## glassy C-B (42 at.% B, balance C, density 1.859 g/cm³)
r2SCAN+rVV10 results
remark: a learned potential made the glass
amorphous limit of thermal conductivity (Cahill–Pohl) at 300 K: 1.7 W m⁻¹ K⁻¹
high-temperature limit of the Cahill-Pohl minimum thermal conductivity: 2.8 W m⁻¹ K⁻¹
longitudinal acoustic velocity: 11.2 km s⁻¹
transverse elastic wave velocity: 6.31 km s⁻¹

## glassy Si₂₄.₂Mg₁₇.₅O₄₃.₁N₁₅.₂
r2SCAN+rVV10 results
remark: a learned potential made the glass
electronic dielectric constant εel: 2.89
static dielectric constant (electronic + ionic): 7.98

## glassy Hf₂₅.₅Al₇.₅Zr₄.₅O₄₅N₁₇.₅
r2SCAN with HSE06's shift results
remark: a learned potential made the glass
calculated optical band gap (Tauc): 3.625 eV
optical constant n at 633 nm: 2.264

## glassy Se-Ge-Ga-Si (22 at.% Ge, 13 at.% Ga and 9 at.% Si, balance Se)
HSE06 results
remark: a learned potential made the glass
calculated energy gap excluding band tails: 2.315 eV

## amorphous Zn51Ga26Mg23 oxide
r2SCAN+rVV10 results
remark: a learned potential made the glass
gravimetric density: 4.865 g/cm3
modulus of elasticity in tension: 102.817 GPa
average cation coordination: 4.284
mean bond distance: 1.960 Å
per-atom formation energy: -1.967 eV atom⁻¹

## glassy Ge-Se-Ga-Te (26 at.% Se, 17 at.% Ga and 12 at.% Te, balance Ge)
r2SCAN+rVV10 results
remark: a learned potential made the glass
specific mass: 5.12 g/cm3

## glassy silicon magnesium oxide (Si₀.₆₄Mg₀.₃₆O₁.₆₄)
r2SCAN+rVV10 results
remark: a learned potential made the glass
harmonic vibrational heat capacity per unit mass at 100 K: 0.275 kJ/(kg K)
harmonic vibrational heat capacity per unit mass at 150 K: 0.443 kJ/(kg K)
harmonic vibrational heat capacity per unit mass at 200 K: 0.581 kJ/(kg K)
harmonic vibrational heat capacity per unit mass at 250 K: 0.693 kJ/(kg K)
harmonic vibrational heat capacity per unit mass at 300 K: 0.784 kJ/(kg K)
harmonic vibrational heat capacity per unit mass at 400 K: 0.918 kJ/(kg K)

## amorphous Zn–Ge–In–O (30.2 at.% Zn, 8.4 at.% Ge, 5.8 at.% In and 55.7 at.% O)
r2SCAN with HSE06's shift results
remark: a learned potential made the glass
optical constant n at 633 nm: 1.995

## amorphous Al2SiO5, Nb on Al's site, mean over sites
HSE06 results
remark: this method failed its lab check; a learned potential made the glass; HSE06 spreads holes too much in silica
U_eff (q = +1): 1.40 eV
U_eff (q = 0): 0.89 eV

## glassy zinc gallium indium tin oxide (Zn₀.₇₃Ga₀.₁₄In₀.₀₇Sn₀.₀₆O₁.₁₆₅)
r2SCAN+rVV10 results
remark: a learned potential made the glass
gravimetric density: 5.771 g/cm3
modulus of elasticity in tension: 103.539 GPa
average cation coordination: 4.406
mean bond distance: 1.990 Å
per-atom formation energy: -1.667 eV atom⁻¹

## glassy IZO (Zn:In = 58:42)
r2SCAN+rVV10 results
remark: a learned potential made the glass
harmonic vibrational heat capacity per unit mass at 100 K: 0.199 kJ/(kg K)
harmonic vibrational heat capacity per unit mass at 150 K: 0.283 kJ/(kg K)
harmonic vibrational heat capacity per unit mass at 200 K: 0.346 kJ/(kg K)
harmonic vibrational heat capacity per unit mass at 250 K: 0.390 kJ/(kg K)
harmonic vibrational heat capacity per unit mass at 300 K: 0.421 kJ/(kg K)
harmonic vibrational heat capacity per unit mass at 400 K: 0.459 kJ/(kg K)

## glassy aluminum silicon yttrium oxide (Al₀.₇₁Si₀.₂₄Y₀.₀₅O₁.₆₂)
a learned potential results
specific mass: 2.879 g/cm3
number density of atoms: 80.738 atoms/nm³
mean coordination of the cations: 4.420

## glassy aluminum hafnium oxide (Al₀.₅₁Hf₀.₄₉O₁.₇₄₅)
r2SCAN+rVV10 results
remark: a learned potential made the glass
specific mass: 6.79 g/cm3

## glassy aluminum yttrium hafnium oxide (Al₀.₆₂Y₀.₂₁Hf₀.₁₇O₁.₅₈₅)
r2SCAN+rVV10 results
remark: a learned potential made the glass
specific mass: 4.95 g/cm3

## glassy ZrO₂, Va_{O} center
HSE06 results
remark: this method failed its lab check; a learned potential made the glass
standard deviation of the (+2/-1) trap level above EV among sites: 0.09 eV

## melt-quenched amorphous W-Ti-Zn (35 at.% Ti and 8 at.% Zn, balance W)
r2SCAN results
remark: a learned potential made the glass; some cells are partly ordered
harmonic vibrational heat capacity per unit mass at 500 K: 0.193 kJ/(kg K)
harmonic vibrational heat capacity per unit mass at 600 K: 0.194 kJ/(kg K)